We ran DFT (r2SCAN) on Si self-diffusion along the Σ19 (331)[1-10] symmetric tilt grain boundary in diamond-cubic Si (charge state q = 0) (remark: not checked against measurements) and found that its Si self-interstitial migration energy along [1-10] is 0.27 eV and its Si self-interstitial migration energy along [11-6] is 1.41 eV.